DFT results

compound & symmetry & functional & calculated absorption onset energy minus bandgap [eV] & threshold energy for direct absorption of 10 per micrometer [eV] & direct absorption coefficient at 589 nm [per μm] & η_max of an ideal 0.5 μm thick solar cell (direct transitions only) [%] \\
\hline
Cs3Ba(AsO4)2 & C2/m & r2SCAN shifted to the HSE06 gap & 0.05 & 2.48 & 0.00 & 11.4 \\
Sc₂SrSe₄ & Cmcm, No. 63 & r2SCAN+rVV10 shifted to the HSE06 gap & 0.65 & 2.95 & 2.4 & 13.7 \\